Calculated properties

Crystal, Theory, Remark, Adsorption energy from the free atom (negative if bound) [eV]
single molybdenum adatom on molybdenum (110) with platinum on a quarter of the top-layer lattice sites, r²SCAN+rVV10, this method missed its lab check on metal adatoms; the added element's arrangement is assumed, -4.938
"Mo/Cu(100) (single adatom, 3% biaxial compression)", r²SCAN+rVV10, this method missed its lab check on metal adatoms, -2.673
single silver atom on the (110) face of tungsten, DFT-PBEsol, the same calculation in r2SCAN+rVV10 missed its lab check on metal adatoms, -3.121
single Cu adatom on Ru(0001) with Ga in a quarter of its top layer, RPBE, the same calculation in r2SCAN+rVV10 missed its lab check on metal adatoms; the added element's arrangement is assumed, -2.644
a single Ir adatom on Ir(111) with Ga in a quarter of its top layer, DFT-PBEsol, the same calculation in r2SCAN+rVV10 missed its lab check on metal adatoms; the added element's arrangement is assumed, -6.292
single rhodium adatom on rhodium (111) with aluminum on a quarter of the top-layer lattice sites, RPBE, the same calculation in r2SCAN+rVV10 missed its lab check on metal adatoms; the added element's arrangement is assumed, -3.958
single Mo adatom on Co(0001) with Ta in a quarter of its top layer, RPBE, the same calculation in r2SCAN+rVV10 missed its lab check on metal adatoms; the added element's arrangement is assumed, -4.539
single Cu adatom on Ta(110) with In in a quarter of its top layer, r²SCAN+rVV10, this method missed its lab check on metal adatoms; the added element's arrangement is assumed, -3.867
"lone Ag atom adsorbed on H-covered Si(100)-2×1 (two H per dimer, one on each Si atom)", HSE06+D3(BJ)//r²SCAN+rVV10, "the same calculation in r2SCAN+rVV10 missed its lab check on metal adatoms; it lies within the top layers, so is no ordinary adatom", -1.076
single Zn adatom on bare Ti-terminated TiN(111), r²SCAN+rVV10, this method missed its lab check on metal adatoms; the slab's magnetism may be an artefact, -1.911
"a single Al adatom on θ-TaN(0001), with a full layer of NH in the places of the next N", rev-vdW-DF2, the same calculation in r2SCAN+rVV10 missed its lab check on metal adatoms; an idealized termination, -3.500
isolated Ti adatom on the clean (001) surface of tetragonal β-Mo2N-type W2N, rev-vdW-DF2, "the same calculation in r2SCAN+rVV10 missed its lab check on metal adatoms; the adatom is metastable, as it's lower once it enters or rearranges the surface; the surface is metastable, as it has a lower form", -5.102